Simulation summary

O-site P (PO) in baddeleyite-type hafnium(IV) oxide (on O bonded to 4 Hf at 2.20 Å on average, magnetization 0 μB per cell at charge +5 and 1 μB per cell at charge +4, not the lowest-energy form at charge +5) was studied in DD-r²SCAN (remark: it has rearranged away from the named sites; one charge is never the lowest (negative U); an unsure charge correction; such values missed their lab check), where its vertical emission energy if radiative (electron capture at charge +5) equals 1.50 eV and its vertical photoionization energy (electron release from charge +4) equals 6.16 eV.